PBEsol on HSE06 geometries predicts that the (Mg_B–Vac_N) defect complex in h-BN in P63/mmc, no. 194 (at the measured lattice, charge -1, spin 1/2, about Cs symmetry) has a net spin on all the B atoms of 0.74 electrons, a net spin on all the Mg atoms of 0.08 electrons and a net spin on all the N atoms of 0.18 electrons.